[r2SCAN+rVV10] α-AlF3(01-12) at its fivefold-coordinated site, ligand transfer F* + Zn(C2H5)2 → C2H5* + ZnF(C2H5), which hands C2H5 to a top Al atom (originally bonded to 5 F), 1.92 nm² supercell: Bader charge of the reacting Al atom at the transition state = 2.60 e, Bader charge of the reacting F atom at the transition state = -0.86 e, Bader charge of the reacting Zn atom at the transition state = 1.04 e, Bader charge of the reacting C atom at the transition state = -0.62 e
[r2SCAN+rVV10] AlN(10-10) passivated with a single OH on every outermost Al and a single H on every outermost N, etch step *Al + *NH + HCl(g) + H2O(g) → *Al-Cl + *NH-H + H2O(g) (HCl splitting its H-Cl bond over Al and NH, with H2O as the proton's relay), cell area 0.93 nm² (remark: the saddle covers only a later part of the step; the surface is metastable, as it has a lower form; charges from the smooth valence density): Bader charge of the reacting Al atom at the transition state = 2.43 e, Bader charge of the reacting N atom at the transition state = -1.90 e, Bader charge of the reacting Cl atom at the transition state = -0.80 e, Bader charge of the reacting O atom at the transition state = -1.31 e